Simulation summary

Within r2SCAN + SOC, MgSO4·5H2O in P-1 is found to have a valence spin splitting of 0.00 meV, a valence spin splitting coefficient α of 0.00 eV Å, a conduction spin splitting of 0.00 meV and a conduction spin splitting coefficient α of 0.00 eV Å.